{"compound": "the gas-phase reaction Zr(nBu)(NMe2)3 → ZrH(NMe2)3 + C4H8", "system": "C4H8: 1-butene", "method": "r2SCAN-D4//PBE0-D3(BJ)", "remark": "not checked against measurements", "HTS − H_reactants at 298 K, single step [kJ/mol]": 119.3}
{"compound": "gas-phase reaction Al(C2H5)2Cl → AlH(C2H5)Cl + C2H4", "method": "RPBE//PBE0-D3(BJ)", "remark": "the same calculation in ωB97M-V missed its lab check on main-group barriers", "transition-state enthalpy relative to reactants at 298 K, one step [kJ/mol]": 125.3}
{"compound": "gas-phase reaction SiMe3(NMe2) + H2O → SiMe2(NMe2)(OH) + CH4", "method": "ωB97M(2)//PBE0-D3(BJ)", "remark": "not checked against measurements; the barrier from the reactants' complex may be much higher", "single-step enthalpy of the transition state relative to separated reactants at 298 K [kJ/mol]": 186.8}
{"compound": "gas-phase reaction MoOCl4 + HOSiH2OSiH2OH → Mo(OSiH2OSiH2OH)(OH)Cl4", "system": "second reactant: a molecular model of a pair of neighbouring silanols; surface modeled: silica", "method": "ωB97M-V//ωB97X-D3(BJ) (ωB97X-V for some structures)", "remark": "not checked against measurements; a proton relay through the neighboring OH wasn't searched, and can be far lower", "H(TS) − H(separated reactants) at 298 K on the singlet (S = 0) surface [kJ/mol]": 96.7}
{"compound": "abstraction MoO2Br2(g) + CH3(g) → MoO2Br(g) + CH3Br(g)", "method": "CCSD(T)//ωB97X-D3(BJ)", "remark": "the same calculation in ωB97M-V missed its lab check on activation energies; the saddle lies below the separated products; its basis overbinds saddles with such heavy atoms, so the barrier is probably too low", "Δ‡H at 298 K (doublet PES, referenced to separated reactants) [kJ/mol]": 50.0}
{"compound": "gas-phase reaction Mo(iPr-amd)3 + H2 → MoH(iPr-amd)2 + HiPr-amd", "system": "iPr-amd: N,N'-diisopropylacetamidinato", "method": "ωB97M(2)//PBE0-D3(BJ)", "remark": "not checked against measurements; the saddle lies below the separated products; oxidative addition wasn't searched", "single-step enthalpy of the transition state relative to separated reactants at 298 K [kJ/mol]": 106.1}
{"compound": "gas-phase reaction Mo(EtCp)2H2 + NH3 → Mo(EtCp)H2(NH2) + EtCpH", "method": "CCSD(T)//PBE0-D3(BJ)", "remark": "not checked against measurements; the saddle lies below the separated products; the barrier from the reactants' complex may be much higher", "single-step enthalpy of the transition state relative to separated reactants at 298 K [kJ/mol]": 206.0}
{"compound": "gas-phase reaction Zn(vinyl)2 → ZnH(vinyl) + C2H2", "method": "CCSD(T)//PBE0-D3(BJ)", "remark": "not checked against measurements", "HTS − H_reactants at 298 K, single step [kJ/mol]": 235.9}
{"compound": "gas-phase ligand exchange WH2Cp2 + Al(CH3)3 → WH(CH3)Cp2 + AlH(CH3)2", "method": "PW6B95-D3(BJ)//ωB97X-D3(BJ)", "remark": "not checked against measurements", "H(TS) − H(separated reactants) at 298 K on the singlet (S = 0) surface [kJ/mol]": 134.5}
{"compound": "gas-phase reaction RuF3 + NH3 → RuF2(NH2) + HF", "method": "CCSD(T)//PBE0-D3(BJ)", "remark": "not checked against measurements; the saddle lies below the separated products; the reactants first form a complex; the products need a change of spin; the barrier from the reactants' complex may be much higher", "single-step enthalpy of the transition state relative to separated reactants at 298 K [kJ/mol]": -51.5}
{"compound": "gas-phase reaction W(NtBu)2(NMe2)2 → W(NtBu)2H(NMe2) + MeN=CH2", "method": "r2SCAN-D4//PBE0-D3(BJ)", "remark": "not checked against measurements", "HTS − H_reactants at 298 K, single step [kJ/mol]": 201.0}
{"compound": "the gas-phase reaction MoCl5 + Si(OOH)(OSiH3)3 → Mo(OOSi(OSiH3)3)Cl4 + HCl", "system": "second reactant: a molecular model of a hydroperoxide; surface modeled: silica", "method": "ωB97M-V//ωB97X-D3(BJ)", "remark": "not checked against measurements; another of the model's groups binds in the highest saddle, which may lie too low", "Δ‡H at 298 K (doublet PES, referenced to separated reactants) [kJ/mol]": 2.2}